Simulation summary

Task: estimate the r2SCAN result for a Zn atom (bonded to 5 O at 1.96 to 2.45 Å) in amorphous InGaZnO<sub>4</sub> (a-InGaZnO<sub>4</sub>) (non-defective cell, melt-quench realization 6) (remark: such values missed their lab check; a learned potential made the glass).
Answer: C_Q(⁶⁷Zn) 24.6 MHz and quadrupolar asymmetry 0.67

Q: What does r2SCAN with semicore states give for a Zn atom (bonded to 4 O at 1.88 to 2.27 Å) in amorphous In-Ga-Zn oxide (In:Ga:Zn = 1:3:2) (defect-free, quenched sample 2) (remark: such values missed their lab check; a learned potential made the glass)?
A: The C_Q(⁶⁷Zn) is 52.0 MHz.

Task: estimate the HSE06 on r2SCAN geometries result for a Zn atom (bonded to 4 O at 1.92 to 2.10 Å) in amorphous In-Zn mixed oxide with a molar In-to-Zn ratio of 1:5 (non-defective cell, melt-quench realization 1) (remark: such values missed their lab check; a learned potential made the glass).
Answer: C_Q(⁶⁷Zn) 19.4 MHz

Task: estimate the LAK on r2SCAN geometries result for a Zn atom (bonded to 4 O; 3.44 Å from the defect) at interstitial H (charge +1; as a hydroxyl; nearest metals Zn at 2.5 Å, Zn at 2.5 Å, Zn at 2.5 Å, Zn at 2.6 Å and Zn at 2.7 Å) in amorphous In-Zn mixed oxide with a molar In-to-Zn ratio of 1:3 (remark: such values missed their lab check; a learned potential made the glass).
Answer: C_Q(⁶⁷Zn) 24.4 MHz